Computed values

- CuRbH2O2 [C2]: MACE-MPA-0+D3(BJ) (machine-learned potential) (remark: without LO-TO splitting) highest optical phonon frequency at Γ 3542 cm^-1
- Janus SnSSe, -1.5% biaxial strain in the (0001) plane: PBE+D3(BJ) (remark: without LO-TO splitting) highest optical phonon frequency at Γ 317 cm^-1
- LuAlSi2O7 [C2/c]: SevenNet-l3i5 (machine-learned potential) (remark: without LO-TO splitting) highest optical phonon frequency at Γ 1128 cm^-1
- CrMoC2 [R-3m]: SevenNet-0 (machine-learned potential) (remark: without LO-TO splitting) highest optical phonon frequency at Γ 624 cm^-1